Calculated properties

Formula & Symmetry & Case & experiment & Theory & Remark & Result \\
\hline
Hf3Zr2TiC3N3 & #157 & - & - & PET-OMAD-S (machine-learned potential) & - & bulk modulus B_0 222 GPa \\
TaNbTiN3 & #143 & neutral vacancy on the Ti sublattice (VTi), periodic cell with 36 atoms & - & GGA-PBEsol & - & average outward relaxation of the first-neighbor shell around the defect 0.080 Å; maximum atomic displacement in the host lattice 0.128 Å \\
PbZr3O4F6 & #225 & neutral vacancy on the Zr sublattice (VZr), periodic cell with 28 atoms & - & GGA-PBEsol & doubtful & net μ_spin per cell 0.001 μ_B; maximum local spin moment 0.000 μ_B \\
ordered HgS0.5Se0.5 & #156 & (11-20) slab, 8.5 Å thin film & - & PET-OMAD-S (machine-learned potential) & - & surface energy σ 0.16 J/m² \\
RuNiSi4 & - & (101)-oriented slab, parent-cubic {111} orientation, thickness of about 13 Å, with replacement of the outermost silicon by aluminum & - & r2SCAN meta-GGA & - & E_vac − E_F 4.33 eV \\
Ga3P2Sb & #156 & (11-20) slab, 4.0 Å thin film & - & HSE06 hybrid DFT & - & E_vac − E_CBM 3.39 eV \\
CuAl3 & #166 & (11-20) slab, 8.5 Å thin film & - & GGA-PBEsol & - & E_vac − E_F 3.83 eV \\
CuPt-ordered Al0.5Ga0.5As & - & neutral vacancy on the Ga sublattice (VGa), vs. pure elements, 28 atoms/cell & - & r2SCAN meta-GGA & doubtful: it includes the strain energy of another functional's geometry & formation enthalpy 4.30 eV \\
Cs4SnS4 & #215 & - & - & HSE06@PBE & - & computed largest E_g near the Fermi energy 3.202 eV; computed E_gap (HOMO-LUMO) 3.202 eV \\
BiSbS3 & #160 & 2D sheet, 3-layer-thick film & - & PBE+D3(BJ) & - & average nearest-neighbor distance 2.736 Å; distance between the outermost atomic planes 24.87 Å; mean interlayer spacing ⟨d⟩ 9.153 Å \\
beta-FeB & - & (001) slab, 8.0 Å thin film & FeB (Pnma): work function = 3.6 eV & GGA-PBE & - & E_vac − E_F 4.71 eV \\
BeF2 & #180 & (10-11) slab, 10.0 Å thin film & - & HSE06 hybrid DFT & - & E_vac − E_CBM 2.12 eV \\